## dipolar dissociation (DD) channel e + CrI3 → I⁻ + [CrI2]⁺ + e (gas phase, rearranged cation)
r²SCAN-D4//ωB97X-D3(BJ) results
remark: not checked against measurements
minimum energy thermochemically required for the reaction at 0 K: 7.80 eV

## Br⁺ fragment ion production via e⁻ + RhOBr2 → RhOBr + Br⁺ + 2e⁻ in the gas phase
ωB97M-V//ωB97X-D3(BJ) results
remark: not checked against measurements
minimum energy thermochemically required for the reaction at 0 K: 13.83 eV

## electron-induced dipolar dissociation of gaseous RuF(CO)4 into F⁻ and Ru(CO)4⁺
PBE0-D3(BJ)//ωB97X-D3(BJ) results
remark: not checked against measurements
minimum energy thermochemically required for the reaction at 0 K: 7.65 eV

## gas-phase dissociative ionization e⁻ + Ir(thd) → Ir⁺ + thd + 2 e⁻, thd: 2,2,6,6-tetramethyl-3,5-heptanedionato
r²SCAN-D4//ωB97X-D3(BJ) results
remark: not checked against measurements; includes a large, rough spin-orbit shift; a ground state's spin is unsure
minimum energy thermochemically required for the reaction at 0 K: 12.37 eV